PBEsol+SOC predicts that MoPt₂ (No. 71) (uniaxially strained by -1.5% along [100]) has an electronic DOS in a window of about ±0.2 eV centered on the Fermi energy of 0.625 states/eV per atom and an avg. Fermi velocity v_F of 4.944 10⁵ m/s.
r2SCAN+SOC predicts that MgZrZn (No. 129) has an electronic DOS in a window of about ±0.2 eV centered on the Fermi energy of 0.522 states/eV per atom.